Crystal	Space group	System	Method	VBM depth below vacuum [eV]
monoclinic ordered AlP0.75As0.25	Cm	(010) surface, 5.9 Å thick layer	PW91	5.39
trigonal InGaNSb	P3m1	(11-20) surface, 7.8 Å thick layer	vdW-DF-C09	4.49
w-BN	P63mc	(11-20) surface, 5.1 Å film	HSE06@PBE	7.47
monoclinic AgAlSSe	Cc	(010) surface, 12.2 Å thick layer	LDA	6.00
monoclinic TiGe2O6	C2	(001) surface, 5.8 Å thick layer	LDA	7.58
rhombohedral ordered MgS0.5Se0.5	R3m	(11-20) surface, 6.1 Å thick layer	HSE06@PBE	6.63
rhombohedral Al2NP	R3m	(11-20) surface, 6.9 Å thick layer	HSE06	5.72
BiSbTe3	P21/m	sheet, 2 layers	LDA	5.08